DFT results

At the PBEsol level, Ca4N2ClI in R-3m shows a bulk modulus K of 60 GPa.
At the PET-MAD-S 1.6 (machine-learned potential) level, La6InPb3 in Pmm2 shows a bulk modulus K of 43 GPa.